First-principles data

BEEF-vdW predicts that Rh4P4Se3S [R3, No. 146] has a harmonic average of the effective mass of holes over crystal directions of 0.395 mₑ, a median optical transition energy E_med of 2.870 eV and a ΔH_mix relative to RhPSe (P213) and RhPS (P213) of 10.33 meV atom⁻¹.